Calculated properties

Within hybrid DFT (HSE06), Au on Al's site in wurtzite AlN (P63mc) (net spin 2 μB at charge 0 and 1 μB at charge -1) (remark: from an extrapolated curve; such barriers missed their lab check, and real ones can be far lower) is found to have an E$_b$,p (classical, CC diagram, q = -1 before capture) of 1.14 eV.

Within DD-r2SCAN, a vacancy on the gallium sublattice paired with oxygen incorporated on the nitrogen sublattice ($\mathrm{V_{Ga}}$–$\mathrm{O_{N}}$) in gallium nitride (total magnetic moment 1 μB for q = -1 and 0 μB for q = -2) (remark: from an extrapolated curve; such barriers missed their lab check, and real ones can be far lower) is found to have an E$_b$,p (classical, CC diagram, q = -2 before capture) of 1.26 eV.

Bi on Ga's site in beta-Ga2O3 (C2/m) (on the Ga site with 6 O neighbours at a mean 2.00 Å, net spin 0 μB at charge +2 and 1 μB at charge +1) was studied in HISS (remark: the host also self-traps holes; such barriers missed their lab check, and real ones can be far lower), where its E$_b$,p (classical, CC diagram, q = +1 before capture) equals 0.41 eV and its Marcus barrier height for hole trapping at the defect with charge +1 equals 0.32 eV.

Germanium incorporated on the titanium sublattice ($\mathrm{Ge_{Ti}}$) in anatase titanium dioxide (total magnetic moment 1 μB for q = +1 and 0 μB for q = 0) was studied in hybrid DFT (HSE06) (remark: such barriers missed their lab check, and real ones can be far lower), where its classical thermal barrier for electron capture from the 1D configuration-coordinate model, starting charge state +1 equals 0.43 eV.

Arsenic incorporated on the oxygen sublattice ($\mathrm{As_{O}}$) in bixbyite indium oxide (spin magnetic moments of 0 and 1 μB in charge states +5 and +4, respectively, metastable in charge state +5) was studied in HISS (remark: it has rearranged away from the named sites; one charge is never the lowest (negative U); an unsure charge correction; one vibration describes it poorly; the host also self-traps holes; such barriers missed their lab check, and real ones can be far lower), where its E$_b$,p (classical, CC diagram, q = +4 before capture) equals 0.06 eV.

Within HISS, hydrogen at an interstitial site paired with a vacancy on the zinc sublattice ($\mathrm{H_{i}}$–$\mathrm{V_{Zn}}$) in zinc oxide (total magnetic moment 1 μB for q = 0 and 0 μB for q = -1) (remark: from an extrapolated curve; such barriers missed their lab check, and real ones can be far lower) is found to have an E$_b$,p (classical, CC diagram, q = -1 before capture) of 0.02 eV.

Within hybrid DFT (HSE06), Al on Hf's site next to a vacancy of O in monoclinic HfO2 (P21/c) (on the O site with 3 Hf neighbours at a mean 2.08 Å, net spin 0 μB at charge +1 and 1 μB at charge 0) (remark: the host also self-traps holes; such barriers missed their lab check, and real ones can be far lower) is found to have an E$_b$,p (classical, CC diagram, q = 0 before capture) of 2.36 eV and a Marcus barrier height for hole trapping at the defect with charge 0 of 2.10 eV.

Within DFT (r2SCAN), tungsten incorporated on the aluminum sublattice ($\mathrm{W_{Al}}$) in sapphire (alumina) (total magnetic moment 2 μB for q = -1 and 1 μB for q = -2) (remark: one charge is never the lowest (negative U); one charge would lose its carrier to a band; the carrier changes its orbital on the way; a lower state was found; from an extrapolated curve; such barriers missed their lab check, and real ones can be far lower) is found to have a classical thermal barrier for electron capture from the 1D configuration-coordinate model, starting charge state -1 of 0.63 eV and a Marcus barrier height for electron trapping at the defect with charge -1 of 0.53 eV.